Calculated properties

With an optimally tuned hybrid (PBE-based), we obtain for kyawthuite (BiSbO4) a short-range HFX fraction αSR (tuned) of 23.9 % and a quadratic spread of the Wannier function used to tune the functional of 0.98 Å². With an optimally tuned hybrid (PBE-based), we obtain for orthorhombic InGaS3 (Cmc2_1) a short-range HFX fraction αSR (tuned) of 26.6 % and a quadratic spread of the Wannier function used to tune the functional of 2.34 Å².